Computed values

- C9H11N3O2 (P-1): r²SCAN+rVV10 shifted to the HSE06 gap real part of the refractive index at 589 nm with the electric field 46° off the b axis 1.51, real part of the refractive index at 589 nm with the electric field 47° off the b axis 1.80, refractive index at 11° from [001] at a wavelength of 589 nm 1.88